Calculated properties

Compound, Space group, Functional, Theoretical E_g [eV]
barium iron oxide (Ba2FeO4), I4/mmm, HSE06, 0.0
rubidium lithium protactinium sulfide (RbLiPaS3), Cmcm, HSE06, 2.3
PaTe2At2, C2/m, HSE06, 1.2
sodium plutonium vanadium sulfide (Na3Pu3VS8), R-3m, r²SCAN, 0.0
osmium(VII) oxide pentafluoride (OsOF5), Pna21, HSE06, 2.8
cesium lithium neptunium sulfide (Cs3LiNp3S8), R-3m, HSE06, 2.3
molybdenum(III) fluoride (MoF3), R-3c, GW (G0W0 from r²SCAN), 5.0
thallium yttrium scandium sulfide (Tl2YScS4), P2/m, HSE06, 1.5
C14H24AuKN2O6S2, P-1, HSE06, 4.8
intermetallic La6YAg5, Cmmm, r²SCAN, 0.0
lanthanum scandium antimonide (LaSc5Sb6), C2/m, r²SCAN+rVV10, 0.0
RbPuP2S7, P21/c, HSE06, 3.2